{"compound": "methylated amorphous SiO2 (a model of SiOCH), with 2.8 Si-CH3 and 1.4 OH per nm²", "system": "reaction [CHO2]* + Ru(EtCp)2 → EtCp* + [CHO2]Ru(EtCp) (Ru(EtCp)2 = bis(ethylcyclopentadienyl)ruthenium) at a full inhibitor layer of HCOOH (bound by HCOOH + OH* → CHO2* + H2O; 1.4 per nm²), 1.45 nm² cell, gas at 10 Pa", "method": "transition-state theory on HSE06-D3(BJ)//r2SCAN+rVV10", "remark": "not checked against measurements; from a constrained structure, not a true saddle; one patch of a glass that a learned potential made; the slab may have a lower form; with estimated vibrations", "Arrhenius activation energy of the reaction from the adsorbed state (250 °C) [eV]": 3.60, "log10 of the rate constant of the reaction from the adsorbed state in s⁻¹ (250 °C)": -21.5, "log10 of the reverse rate constant in s⁻¹ (250 °C)": 2.8, "log10 of the reaction probability per collision (250 °C)": -33.3}